subsurface interstitial F under the stepped Rh(211) surface, the most weakly bound atom of an adsorbed layer of 5.6 F atoms/nm² (4 per cell), with the others left on the surface, most stable site 2.15 to 4.3 Å deep by rev-vdW-DF2 => vibrational frequency of F in the fixed host (lowest of three modes) 379 cm⁻¹, vibrational frequency of F in the fixed host (middle of three modes) 395 cm⁻¹, vibrational frequency of F in the fixed host (highest of three modes) 457 cm⁻¹